According to DFT (PBEsol), ZrSi2N4 [R3m] has a formation energy per atom of -1.0 eV per atom.
At the DFT (PBEsol) level, ordered Sc<sub>0.6</sub>In<sub>0.4</sub>N [#71] shows a formation energy per atom of -1.1 eV per atom.
According to r²SCAN+D3(BJ), ReWS<sub>4</sub> [#187] has a formation energy per atom of -0.7 eV per atom.
At the DFT (PBEsol) level, LiNbO2 [P-6m2] (remark: doubtful: it includes the strain energy of another functional's geometry) shows a formation energy per atom of -1.9 eV per atom.
At the MACE-MPA-0 (machine-learned potential) level, ZnCo2Ge [Fm-3m] shows a formation energy per atom of -0.1 eV per atom.
At the DFT (PBEsol) level, Ni<sub>2</sub>Ti<sub>2</sub>TaSi<sub>3</sub> [#6] shows a formation energy per atom of -0.5 eV per atom.
At the DFT-LDA level, AlIn<sub>5</sub>PSb<sub>5</sub> [#8] shows a formation energy per atom of -0.1 eV per atom.
At the DFT-LDA level, ScCuAsCl [#160] shows a formation energy per atom of -0.8 eV per atom.
At the PET-MAD-S 1.6 (machine-learned potential) level, HfZrTa2S8 [P422] shows a formation energy per atom of -1.2 eV per atom.
According to DFT (PBE), TaSc<sub>2</sub>KO<sub>6</sub> [#99] has a formation energy per atom of -2.9 eV per atom.
At the DFT (PBEsol) level, InAu<sub>2</sub> [#194] shows a formation energy per atom of -0.1 eV per atom.
At the DFT-LDA level, Al<sub>5</sub>W<sub>2</sub>Ta<sub>3</sub> [#123] shows a formation energy per atom of -0.1 eV per atom.
According to DFT (PBEsol), FeMnCdPb [P4mm] has a formation energy per atom of 0.5 eV per atom.
At the PET-OMat-S (machine-learned potential) level, AlGa<sub>2</sub>As<sub>3</sub> [#8] shows a formation energy per atom of -0.4 eV per atom.
At the DFT (PBE) level, Ir<sub>3</sub>V<sub>2</sub>Tb [#74] shows a formation energy per atom of -0.5 eV per atom.
At the MACE-MPA-0 (machine-learned potential) level, Ru<sub>3</sub>Mo<sub>2</sub> [#164] shows a formation energy per atom of 0.1 eV per atom.
At the DFT (PBE) level, In3N2Sb [I-4m2] shows a formation energy per atom of 0.3 eV per atom.
According to DFT (PBE), ZnWO3 [C2/m] has a formation energy per atom of -1.6 eV per atom.
According to BLYP, NiPtCoFe [#47] (remark: doubtful: it includes the strain energy of another functional's geometry) has a formation energy per atom of -0.1 eV per atom.
At the DFT (PBE) level, AsTaO4 [Cmcm] shows a formation energy per atom of -2.1 eV per atom.
According to r²SCAN+D4, GaIn<sub>3</sub>Te<sub>2</sub>Se<sub>2</sub> [#156] (remark: doubtful: it includes the strain energy of another functional's geometry) has a formation energy per atom of -0.5 eV per atom.
According to SevenNet-0 (machine-learned potential), wurtzite MgO has a formation energy per atom of -2.6 eV per atom. Measurements on MgO (fcc, Fm-3m) find a formation enthalpy of -143.84 kcal/mol (298 K).
According to DFT (PBEsol), Mn<sub>2</sub>Y<sub>2</sub>Se<sub>7</sub> [#227] (remark: not the ground state) has a formation energy per atom of -1.0 eV per atom.
At the r²SCAN+D3(BJ) level, ZnHgSSe [#156] shows a formation energy per atom of -0.6 eV per atom.